Computed values

rev-vdW-DF2 gives the band of the O-H stretch of weakly hydrogen-bonded OH bonded to Hf and Si (one mode per cell) at the reacting site after the step Ge-O-H* + Hf(NMe2)4 → Ge-O-Hf(NMe2)3* + HNMe2 (earlier: GeCl4 binds at O-H and loses Cl as HCl, then H2O replaces the grafted group's Cl with OH, releasing HCl (three times)) on alpha-cristobalite SiO2 (101) surface carrying 4.9 × 10¹⁴ single silanols/cm² (cell covering 1.6 square nanometres) (remark: not checked against measurements; the product may have lower forms) an IIR per cell (E ⊥ surface) of 0.2 km/mol.
r2SCAN gives the vacancy–N complex (Vac(O)–N(O)) in cubic yttrium sesquioxide (charge +1, C1 symmetry, local vibrational mode: the only one, mainly a stretch of Y-N) (remark: its lab check passed, but had no case like this) a ν_harm(¹⁵N) − ν_harm(¹⁴N) for isotopic substitution of the defect N of -16.2 1/cm.